Simulation summary

Sc3Mn2CuPb3 [Amm2, orthorhombic]
functional: vdW-DF
remark: doubtful: it includes the strain energy of another functional's geometry
energy of mixing from ScCuPb and ScMnPb in the P-62m structure: -17.08 meV/atom

Sc3MnCu2Pb3 [Amm2, orthorhombic]
functional: vdW-DF
remark: doubtful: it includes the strain energy of another functional's geometry
energy of mixing from ScCuPb and ScMnPb in the P-62m structure: -6.020 meV/atom